Simulation summary

CuZnV₂O₇ [C2, No. 5] / r²SCAN / VB effective density of states at 300 K: 6.2e+20 per cm³ / valence-band separation E_v1 − E_v2 within the VBM spin channel: 0.01 eV / energy distance to the opposite-spin VBM: 0.09 eV
Fe2Co5 [P-1] / r²SCAN / Fe 3d partial density of states at the Fermi level per eV per Fe atom: 0.46 / Co 3d partial density of states at the Fermi level per eV per Co atom: 0.76
Na₂AcPuSe₄ [P2/m, No. 10] / r2SCAN+rVV10 / opposite-spin valence band edge below the VBM: 1.09 eV / E_CBM(opposite spin) − E_CBM: 0.96 eV
C₁₉H₁₅N₃O₃ [P1̄, No. 2] / r2SCAN+rVV10 shifted to the HSE06 gap / E_onset (direct absorption, α = 1/μm): 3.28 eV / calculated E_onset − E_g: 0.05 eV / E_onset (direct absorption, α = 10/μm): 3.38 eV / direct optical absorption coefficient α at λ = 589 nm: 0.00 per μm / limiting efficiency of a 0.5-micrometre-thick solar cell based on the direct absorption spectrum: 2.3 %
C11H12ClN3O [P-1] / r2SCAN+rVV10 / C45: -1.2 GPa / C46: -3.0 GPa / C56: -1.0 GPa
Sc2Zn2Ga [Cmmm] / r²SCAN / B_0: 84 GPa
Cs₂AgBr₇ [I4/mmm, No. 139] / r2SCAN+rVV10 / calculated bandgap: 0.23 eV
K₂InAs₂ [C2/m, No. 12] / r2SCAN+rVV10 / average Bader charge of K: 0.75 e / average Bader charge of In: 0.60 e / average Bader charge of As: -1.05 e